DFT results

Formula, Space group, Case, Functional, Remark, Peak power factor with electrons [μW/(cm K²)]
rhombohedral AlTe, R3m, carriers: electrons, "a model fitted to full electron-phonon transport (PBEsol, on bands fitted to HSE06's, with spin-orbit coupling)", -, 22
ScTeI, Pmmn, carriers: electrons, "a model fitted to full electron-phonon transport (PBEsol, on bands fitted to HSE06's, with spin-orbit coupling)", -, 6
tetragonal AlGaSb2, I-42d, carriers: electrons, "a model fitted to full electron-phonon transport (PBEsol, on bands fitted to HSE06's, with spin-orbit coupling)", not converged, 75
monoclinic Ag2HgS3SiTe, Cm, -, "a model fitted to full electron-phonon transport (PBEsol, on bands fitted to HSE06's, with spin-orbit coupling)", -, 6